## HfP4ScY2 in P2/m
r2SCAN results
electrons per atom (filled shells, Y 4d): 2.1
electrons per atom (filled shells, Sc 3d): 1.8
electrons per atom (filled shells, Hf 5d): 2.9
electrons per atom (filled shells, P 3p): 4.0
band centre from the Fermi level (filled shells, P 3p): -3.29 eV

## MnNi2O24P6Ti3 in R3
r²SCAN+U shifted to the HSE06 gap results
computed onset above band gap: 0.15 eV
onset of direct absorption at 10 per μm: 2.84 eV
direct absorption at 589 nm: 0.00 per μm
efficiency of an ideal solar cell 0.5 μm thick by direct absorption: 10.3 %

## BiOF in R-3m
r2SCAN results
distance to the next valence band: 0.64 eV

## AmTe2Tl in R-3m
r²SCAN+rVV10 results
mean Bader basin volume (Tl): 32.0 Å³
mean Bader basin volume (Am): 23.3 Å³
mean Bader basin volume (Te): 42.7 Å³